Calculated properties

Task: estimate the PBEsol + Boltzmann transport with a constant mean free path result for C36 Cr2Ti (P6_3/mmc) (r2SCAN structure) (remark: not checked against measurements).
Answer: transverse orbital magnetoresistance Δρ/ρ (averaged over three axes, with field times mean free path at 100 T nm) 2.1 %, transverse orbital magnetoresistance Δρ/ρ (averaged over three axes, with field times mean free path at 1000 T nm) 39 %, longitudinal orbital magnetoresistance Δρ/ρ (averaged over three axes, with field times mean free path at 100 T nm) 0.72 % and longitudinal orbital magnetoresistance Δρ/ρ (averaged over three axes, with field times mean free path at 1000 T nm) 9.5 %

Task: estimate the PBEsol + Boltzmann transport with a constant mean free path result for LiCaGe2 (Pnma) (r2SCAN structure, axes b < a < c) (remark: not checked against measurements).
Answer: transverse orbital magnetoresistance Δρ/ρ (averaged over three axes, with field times mean free path at 100 T nm) 0.64 %, transverse orbital magnetoresistance Δρ/ρ (averaged over three axes, with field times mean free path at 1000 T nm) 22 %, longitudinal orbital magnetoresistance Δρ/ρ (averaged over three axes, with field times mean free path at 100 T nm) 0.23 % and longitudinal orbital magnetoresistance Δρ/ρ (averaged over three axes, with field times mean free path at 1000 T nm) 6.5 %

Task: estimate the PBEsol + Boltzmann transport with a constant mean free path result for hexagonal Zn3Ni2Ca (P6/mmm) (r2SCAN structure) (remark: not checked against measurements).
Answer: transverse orbital magnetoresistance Δρ/ρ (averaged over three axes, with field times mean free path at 100 T nm) 7.5 %, transverse orbital magnetoresistance Δρ/ρ (averaged over three axes, with field times mean free path at 1000 T nm) 110 %, longitudinal orbital magnetoresistance Δρ/ρ (averaged over three axes, with field times mean free path at 100 T nm) 3.4 % and longitudinal orbital magnetoresistance Δρ/ρ (averaged over three axes, with field times mean free path at 1000 T nm) 40 %

Task: estimate the r²SCAN + Boltzmann transport with a constant mean free path result for CaAuBi (F-43m) (r2SCAN structure) (remark: not checked against measurements; without dispersion, so weakly bound layers or chains may lie too far apart).
Answer: transverse orbital magnetoresistance Δρ/ρ (averaged over three axes, with field times mean free path at 100 T nm) 5.0 %, transverse orbital magnetoresistance Δρ/ρ (averaged over three axes, with field times mean free path at 1000 T nm) 230 %, longitudinal orbital magnetoresistance Δρ/ρ (averaged over three axes, with field times mean free path at 100 T nm) 4.9 % and longitudinal orbital magnetoresistance Δρ/ρ (averaged over three axes, with field times mean free path at 1000 T nm) 120 %

Task: estimate the r²SCAN + Boltzmann transport with a constant mean free path result for B19 Mg0.5Cd0.5 (r2SCAN structure, axes b < a < c) (remark: not checked against measurements).
Answer: transverse orbital magnetoresistance Δρ/ρ (averaged over three axes, with field times mean free path at 100 T nm) 3.6 %, transverse orbital magnetoresistance Δρ/ρ (averaged over three axes, with field times mean free path at 1000 T nm) 81 %, longitudinal orbital magnetoresistance Δρ/ρ (averaged over three axes, with field times mean free path at 100 T nm) 1.6 % and longitudinal orbital magnetoresistance Δρ/ρ (averaged over three axes, with field times mean free path at 1000 T nm) 33 %

Q: What does r²SCAN + Boltzmann transport with a constant mean free path give for hexagonal CuScSi (P-62m) (r2SCAN structure) (remark: not checked against measurements)?
A: The transverse orbital magnetoresistance Δρ/ρ (averaged over three axes, with field times mean free path at 100 T nm) is 1.6 %, the transverse orbital magnetoresistance Δρ/ρ (averaged over three axes, with field times mean free path at 1000 T nm) is 57 %, the longitudinal orbital magnetoresistance Δρ/ρ (averaged over three axes, with field times mean free path at 100 T nm) is 0.57 % and the longitudinal orbital magnetoresistance Δρ/ρ (averaged over three axes, with field times mean free path at 1000 T nm) is 13 %.

Q: What does r²SCAN + Boltzmann transport with a constant mean free path give for orthorhombic TlAuSb (Pna2_1) (r2SCAN structure, axes c < a < b) (remark: not checked against measurements; without dispersion, so weakly bound layers or chains may lie too far apart)?
A: The transverse orbital magnetoresistance Δρ/ρ (averaged over three axes, with field times mean free path at 100 T nm) is 4.2 %, the transverse orbital magnetoresistance Δρ/ρ (averaged over three axes, with field times mean free path at 1000 T nm) is 130 %, the longitudinal orbital magnetoresistance Δρ/ρ (averaged over three axes, with field times mean free path at 100 T nm) is 1.4 % and the longitudinal orbital magnetoresistance Δρ/ρ (averaged over three axes, with field times mean free path at 1000 T nm) is 13 %.

Task: estimate the r²SCAN + Boltzmann transport with a constant mean free path result for rhombohedral Pt4Lu3 (R-3) (r2SCAN structure) (remark: not checked against measurements).
Answer: transverse orbital magnetoresistance Δρ/ρ (averaged over three axes, with field times mean free path at 100 T nm) 2.7 %, transverse orbital magnetoresistance Δρ/ρ (averaged over three axes, with field times mean free path at 1000 T nm) 59 %, longitudinal orbital magnetoresistance Δρ/ρ (averaged over three axes, with field times mean free path at 100 T nm) 1.4 % and longitudinal orbital magnetoresistance Δρ/ρ (averaged over three axes, with field times mean free path at 1000 T nm) 25 %

Q: What does r²SCAN + Boltzmann transport with a constant mean free path give for hexagonal Hg3La (P6_3/mmc) (r2SCAN structure) (remark: not checked against measurements)?
A: The transverse orbital magnetoresistance Δρ/ρ (averaged over three axes, with field times mean free path at 100 T nm) is 3.5 %, the transverse orbital magnetoresistance Δρ/ρ (averaged over three axes, with field times mean free path at 1000 T nm) is 79 %, the longitudinal orbital magnetoresistance Δρ/ρ (averaged over three axes, with field times mean free path at 100 T nm) is 1.8 % and the longitudinal orbital magnetoresistance Δρ/ρ (averaged over three axes, with field times mean free path at 1000 T nm) is 27 %.

Task: estimate the r²SCAN + Boltzmann transport with a constant mean free path result for monoclinic La2C2Cl (C2/c) (r2SCAN structure, axes b < c < a) (remark: not checked against measurements).
Answer: transverse orbital magnetoresistance Δρ/ρ (averaged over three axes, with field times mean free path at 100 T nm) 1.5 %, transverse orbital magnetoresistance Δρ/ρ (averaged over three axes, with field times mean free path at 1000 T nm) 40 %, longitudinal orbital magnetoresistance Δρ/ρ (averaged over three axes, with field times mean free path at 100 T nm) 1.6 % and longitudinal orbital magnetoresistance Δρ/ρ (averaged over three axes, with field times mean free path at 1000 T nm) 35 %

Task: estimate the r²SCAN + spin-orbit coupling + Boltzmann transport with a constant mean free path result for cubic SnTiNi2 (Fm-3m) (r2SCAN structure) (remark: not checked against measurements; the lattice has imaginary phonons at 295 K in one or more functionals).
Answer: transverse orbital magnetoresistance Δρ/ρ (averaged over three axes, with field times mean free path at 100 T nm) 0.52 %, transverse orbital magnetoresistance Δρ/ρ (averaged over three axes, with field times mean free path at 1000 T nm) 35 %, longitudinal orbital magnetoresistance Δρ/ρ (averaged over three axes, with field times mean free path at 100 T nm) 0.12 % and longitudinal orbital magnetoresistance Δρ/ρ (averaged over three axes, with field times mean free path at 1000 T nm) 2.5 %

Q: What does PBEsol + Boltzmann transport with a constant mean free path give for TlMo6S8 (R-3) (r2SCAN structure) (remark: not checked against measurements)?
A: The transverse orbital magnetoresistance Δρ/ρ (averaged over three axes, with field times mean free path at 100 T nm) is 2.4 %, the transverse orbital magnetoresistance Δρ/ρ (averaged over three axes, with field times mean free path at 1000 T nm) is 52 %, the longitudinal orbital magnetoresistance Δρ/ρ (averaged over three axes, with field times mean free path at 100 T nm) is 1.6 % and the longitudinal orbital magnetoresistance Δρ/ρ (averaged over three axes, with field times mean free path at 1000 T nm) is 32 %.

Q: What does LAK + Boltzmann transport with a constant mean free path give for cubic ZnCu2Zr3 (Fd-3m) (r2SCAN structure) (remark: not checked against measurements)?
A: The transverse orbital magnetoresistance Δρ/ρ (averaged over three axes, with field times mean free path at 100 T nm) is 6.1 %, the transverse orbital magnetoresistance Δρ/ρ (averaged over three axes, with field times mean free path at 1000 T nm) is 120 %, the longitudinal orbital magnetoresistance Δρ/ρ (averaged over three axes, with field times mean free path at 100 T nm) is 2.8 % and the longitudinal orbital magnetoresistance Δρ/ρ (averaged over three axes, with field times mean free path at 1000 T nm) is 25 %.

Task: estimate the r²SCAN + spin-orbit coupling + Boltzmann transport with a constant mean free path result for SrAu5 (P6/mmm) (r2SCAN structure) (remark: not checked against measurements).
Answer: transverse orbital magnetoresistance Δρ/ρ (averaged over three axes, with field times mean free path at 100 T nm) 2.9 %, transverse orbital magnetoresistance Δρ/ρ (averaged over three axes, with field times mean free path at 1000 T nm) 63 %, longitudinal orbital magnetoresistance Δρ/ρ (averaged over three axes, with field times mean free path at 100 T nm) 1.4 % and longitudinal orbital magnetoresistance Δρ/ρ (averaged over three axes, with field times mean free path at 1000 T nm) 26 %

Task: estimate the r²SCAN + Boltzmann transport with a constant mean free path result for hexagonal SnAgSc (P-62m) (r2SCAN structure) (remark: not checked against measurements).
Answer: transverse orbital magnetoresistance Δρ/ρ (averaged over three axes, with field times mean free path at 100 T nm) 1.5 %, transverse orbital magnetoresistance Δρ/ρ (averaged over three axes, with field times mean free path at 1000 T nm) 70 %, longitudinal orbital magnetoresistance Δρ/ρ (averaged over three axes, with field times mean free path at 100 T nm) 0.45 % and longitudinal orbital magnetoresistance Δρ/ρ (averaged over three axes, with field times mean free path at 1000 T nm) 11 %

Q: What does r²SCAN + Boltzmann transport with a constant mean free path give for MgIn (P4/mmm) (r2SCAN structure) (remark: not checked against measurements)?
A: The transverse orbital magnetoresistance Δρ/ρ (averaged over three axes, with field times mean free path at 100 T nm) is 1.2 %, the transverse orbital magnetoresistance Δρ/ρ (averaged over three axes, with field times mean free path at 1000 T nm) is 24 %, the longitudinal orbital magnetoresistance Δρ/ρ (averaged over three axes, with field times mean free path at 100 T nm) is 0.41 % and the longitudinal orbital magnetoresistance Δρ/ρ (averaged over three axes, with field times mean free path at 1000 T nm) is 5.9 %.